- Pt3Al (I4/mcm), Ta substituting for Pt (site 1 of 2), 1 in 24: rev-vdW-DF2 density of states within about 0.4 eV of the Fermi level 0.458 states/eV per atom